calcium orthovanadate (Ca3V2O8) [C2/m, no. 12] by DFT-PBEsol => hole effective mass (harmonic mean over directions) 2.220 m_e
RhMn5 [P-62m, no. 189], (10-10)-oriented surface, film thickness 11.3 Å by DFT (r2SCAN) => density of states within about 0.2 eV of the Fermi energy 1.204 states/eV per atom
MoZrSe3Te [P3m1, no. 156], sulfur substitutional on selenium (SSe) (site 3 of 3), 1/12 substitution by HISS => density of states within about 0.4 eV of the Fermi energy 0.225 states/eV per atom
Ta2Sr5Sb2O15 [P3m1, no. 156] by GAM => hole effective mass (harmonic mean over directions) 1.707 m_e
InScMgS4 [Imma, no. 74], bismuth substitutional on scandium (BiSc), 1/4 substitution by optB88-vdW+U => calculated width of the largest electronic gap close to EF 0.379 eV, calculated energy gap between occupied and unoccupied states 0.379 eV
chalcopyrite copper aluminum ditelluride, rhenium substitutional on copper (ReCu), 1/10 substitution by DFT (r2SCAN) => cell parameter a 6.043 angstrom, unit-cell parameter c 12.07 angstrom, mean distance between the dopant and its 4 nearest neighbours 2.604 angstrom, ΔV_atom/V_atom 0.566 %
K2MnHgCl6 [P-1] by DFT (r2SCAN) (remark: not the ground state; doubtful: the cells may differ in a second way, such as a distortion that only some of them made, so their differences needn't come from the stated change) => calculated bandgap energy 1.04 eV
MoW4 [I4/m, no. 87], (100)-oriented surface, film thickness 10.6 Å by DFT (r2SCAN) => E_surf 3.90 J m⁻²
Sn3PbTe2Se2 [Cmmm, no. 65] by DFT-PBEsol => Debye temperature derived from elastic moduli 222.6 K
Y3MoO6 [R-3] by hybrid DFT (HSE06) => calculated energy gap between occupied and unoccupied states 3.023 eV, Voigt–Reuss–Hill shear modulus 61.87 GPa, Young's modulus (Voigt–Reuss–Hill average) 164.7 GPa, elastic stiffness coefficient c11 263.9 GPa, elastic stiffness coefficient c12 109.4 GPa, elastic stiffness coefficient c13 130.5 GPa
Cu3NiCo3 [R3m, no. 160], (11-20)-oriented surface, film thickness 3.7 Å by DFT (r2SCAN) => density of states within about 0.2 eV of the Fermi energy 0.696 states/eV per atom, electron spin polarization in an energy window around EF -46.30 %, max. atomic spin moment ms 2.104 Bohr magnetons
Al5InN6 [P3m1, no. 156], neutral indium vacancy defect (VIn), supercell size: 48 atoms, reference: pure elements by DFT-PBEsol => E_f 5.26 eV